rock-salt EuS (space group Fm-3m) / time-dependent LDA / main EELS peak energy (TDDFT): 13.7 eV